* CsRbF (P-3m1): vdW-DF3-opt2 formation energy from the elements -1.8 eV atom⁻¹
* Al$_{2}$BeTe$_{4}$ (I$\bar{4}$2m, No. 121): HSE06+D3 formation energy from the elements -0.4 eV atom⁻¹
* AcTlOF$_{2}$ (P4/nmm, No. 129): vdW-DF-cx formation energy from the elements -3.0 eV atom⁻¹
* ThCr2Si2-type Co$_{2}$SrSi$_{2}$ (I4/mmm, No. 139): DFT-PBE formation energy from the elements -0.5 eV atom⁻¹
* PdNi$_{8}$Ca$_{3}$ (R$\bar{3}$m, No. 166): DFT-r2SCAN formation energy from the elements -0.2 eV atom⁻¹
* ThRh2P2 (P4/nmm): DFT-PBEsol formation energy from the elements -1.2 eV atom⁻¹
* BiGaS3 (Ama2): optB86b-vdW formation energy from the elements -0.5 eV atom⁻¹
* NaPtAs (I41md): DFT-r2SCAN formation energy from the elements -0.5 eV atom⁻¹
* GaAg$_{9}$TeS$_{5}$ (P2$_{1}$3, No. 198): r2SCAN+rVV10 formation energy from the elements -0.2 eV atom⁻¹
* ThSiTe (P4/nmm): DFT-r2SCAN formation energy from the elements -1.0 eV atom⁻¹
* AgLi$_{3}$Cl$_{4}$ (P$\bar{4}$3m, No. 215): DFT-r2SCAN formation energy from the elements -1.7 eV atom⁻¹
* NbAg$_{3}$Se$_{4}$ (P$\bar{4}$3m, No. 215): r2SCAN+rVV10 formation energy from the elements -0.4 eV atom⁻¹